Computed values

## NaAlGe [#129], neutral Ge_Al, supercell of 24 atoms
DFT-PBE results
DOS near E_F (about ±0.4 eV): 0.186 states/eV per atom

## AuGaO2 [#194]
DFT-PBE results
DOS near E_F (about ±0.4 eV): 0.065 states/eV per atom

## delta-tungsten mononitride [#187], neutral B_i, supercell of 36 atoms
DFT-PBEsol results
DOS near E_F (about ±0.4 eV): 0.423 states/eV per atom

## AuCu2Sn3 [Cm]
DFT-PBE results
DOS near E_F (about ±0.4 eV): 0.380 states/eV per atom

## CaCu5-type LaCu5
DFT (LDA) results
DOS near E_F (about ±0.4 eV): 0.600 states/eV per atom

## RhCuAl4 [#97], neutral V_Cu, supercell of 24 atoms
TPSS results
DOS near E_F (about ±0.4 eV): 0.435 states/eV per atom

## ordered TaAs0.5P0.5 [#44]
DFT-PBEsol results
DOS near E_F (about ±0.4 eV): 0.194 states/eV per atom

## LiMgPt4 [#174], neutral Mg_Li, supercell of 36 atoms
DFT-PBEsol results
DOS near E_F (about ±0.4 eV): 0.508 states/eV per atom